compound, space group, case, theory, result
TiTa3V8, P3m1, "neutral vanadium-on-Ta antisite defect (next to 3 Ta, 1 Ti and 12 V), supercell size: 36 atoms", GGA-PBEsol, density of states within about 0.4 eV of the Fermi level 1.202 states/eV per atom
W2TiMoSe8, Cm, "Ta substitutional on W (Ta_W) (site 2 of 2), 1/4 substitution", GFN1-xTB (tight binding), density of states within about 0.4 eV of the Fermi level 0.537 states/eV per atom
ZrPdAl5, P4/mmm, "Pt substitutional on Pd (Pt_Pd), 1/4 substitution", GGA-PBEsol, density of states within about 0.4 eV of the Fermi level 0.392 states/eV per atom
MgMnPd14, P4/mmm, "neutral missing Pd atom (v_Pd) (site 2 of 5), supercell size: 32 atoms", r2SCAN+rVV10, density of states within about 0.4 eV of the Fermi level 0.987 states/eV per atom; spin polarisation near the Fermi level -15.81 %; net spin moment of the cell 15.23 μB; largest spin moment on one atom 4.273 μB
Pd2SnP, Pnma, "As substitutional on P (As_P), 1/8 substitution", optB88-vdW, density of states within about 0.4 eV of the Fermi level 0.317 states/eV per atom
YCu2As2, P-3m1, "neutral missing Y atom (v_Y), supercell size: 30 atoms", MVS, density of states within about 0.4 eV of the Fermi level 0.529 states/eV per atom
Sr2Ag4SbAs3, C222, "Sn substituting for As (8-fold site), 1 in 9", r²SCAN, density of states within about 0.4 eV of the Fermi level 0.253 states/eV per atom
Ru5Ni, R32, "Cu substitutional on Ni (Cu_Ni), 1/4 substitution", HISS, density of states within about 0.4 eV of the Fermi level 0.648 states/eV per atom
TiNb2Pt, P42/mmc, "W substitutional on Ti (W_Ti), 1/8 substitution", r2SCAN+SOC, density of states within about 0.4 eV of the Fermi level 0.847 states/eV per atom
fluorite-type AuIn2, -, "Ge substitutional on Au (Ge_Au), 1/8 substitution", GGA-PBEsol, density of states within about 0.4 eV of the Fermi level 0.339 states/eV per atom
Ca2Sc2Sb2P, I4/mmm, -, r²SCAN, density of states within about 0.4 eV of the Fermi level 0.635 states/eV per atom
ZrPdIn5, P4/mmm, "Ni substitutional on Pd (Ni_Pd), doped with 16.7% nickel", HSE12s, density of states within about 0.4 eV of the Fermi level 0.406 states/eV per atom